Calculated properties

## beta-gallia, complex of a lithium interstitial defect and an aluminum-on-gallium substitution (Li_i–Al_Ga), charge +1, on the Ga site with 6 O at 1.94 to 2.07 Å, atom: Li with 4 O at 1.76 to 2.26 Å and 4 Ga at 2.31 to 2.60 Å, part of the defect
PBEsol ΔSCF on r2SCAN geometries results
remark: such values missed their lab check, which had only other elements
Li 1s core-level binding energy shift relative to substitutional Li on the Ga site in charge state -2: 2.12 eV

## w-aluminium nitride, complex of a titanium-on-aluminum substitution and a lithium-on-aluminum substitution (Ti_Al–Li_Al), charge -1, atom: Li with 4 N at 1.99 to 2.12 Å, part of the defect
PBEsol ΔSCF on r2SCAN geometries results
remark: such values missed their lab check, which had only other elements
Li 1s core-level binding energy shift relative to substitutional Li on the Al site in charge state -2: 0.62 eV

## baddeleyite-type hafnium dioxide, complex of a lithium interstitial defect and a nitrogen-on-oxygen substitution (Li_i–N_O), charge 0, on the O site with 4 Hf at 2.14 to 2.25 Å, atom: Li with 4 O at 1.82 to 2.15 Å, 1 N at 2.09 Å and 3 Hf at 2.40 to 2.81 Å, part of the defect
r2SCAN ΔSCF results
remark: such values missed their lab check, which had only other elements
Li 1s core-level binding energy shift relative to substitutional Li on the Hf site in charge state -3: 0.60 eV
initial-state contribution to the Li 1s core-level shift relative to substitutional Li on the Hf site in charge state -3: 1.45 eV
core-hole screening contribution to the Li 1s binding-energy shift with respect to substitutional Li_Hf with charge -3: -0.85 eV

## wurtzite ZnO (P63mc), In on Zn's site next to Li on Zn's site, charge 0, atom: Li with 4 O at 1.94 to 2.00 Å, part of the defect
PBEsol ΔSCF on r2SCAN geometries results
remark: such values missed their lab check, which had only other elements
Li 1s core-level binding energy shift relative to substitutional Li on the Zn site in charge state -1: 0.45 eV